Crystal & Symmetry & Method & Remark & Formation energy [eV per atom] \\
\hline
ScRhNiGa & F-43m & mBEEF & - & -0.79 \\
W₃Ta₂N₅ & P6̄m2, hexagonal & DFT (LDA) & doubtful: it includes the strain energy of another functional's geometry & -1.13 \\
CuMgBa₂ & R3m, rhombohedral & DFT (r2SCAN) & - & 0.03 \\
ZrRh2Ag & P4/mmm & TM & - & -0.50 \\
Lu₄S₂TeSeH₄ & C2/m, monoclinic & SCAN & doubtful: it includes the strain energy of another functional's geometry & -1.45 \\
PbBaSO₆ & P312, trigonal & DFT (PBEsol) & - & -1.45 \\
MgAgBi & P4/nmm & r2SCAN+rVV10 & - & -0.12 \\
In₄PBiSb₂ & Amm2, orthorhombic & DFT (r2SCAN) & - & -0.18 \\
Al₂AgCuC₂O₂Cl₈ & P1, triclinic & DFT (LDA) & - & -1.14 \\
Cd₃MnSe₄ & P4̄2m, tetragonal & DFT (PBEsol) & - & -0.49 \\
ordered Ga₂SnTe₀.₅S₀.₅ & I4̄, tetragonal & TM & - & -0.13 \\
HgAs2 & Fmmm & WC & doubtful: it includes the strain energy of another functional's geometry & 0.27 \\